{"formula": "WC-type MoP", "case": "strained +2.4% in shear between [11-20] and [0001]", "xc": "PBEsol", "lowest q = 0 optical phonon frequency ν_opt (minus sign if imaginary) [cm⁻¹]": 389.6}
{"formula": "Co3 Cr1", "sg": "No. 221", "xc": "rVV10", "remark": "without LO-TO splitting", "maximum zone-center phonon frequency (no LO-TO splitting) [cm⁻¹]": 261}
{"formula": "ordered BeHgS0.5Te1.5", "sg": "No. 25", "case": "-2% isotropic strain within the (001) plane", "xc": "PBEsol", "remark": "doubtful: the gap is so narrow that the bands may be crossed or inverted", "theoretical direct band gap [eV]": 0.141}
{"formula": "In3Ga3AlAs7", "sg": "R3m", "xc": "LDA", "remark": "doubtful: it includes the strain energy of another functional's geometry", "formation enthalpy [eV atom⁻¹]": -0.3}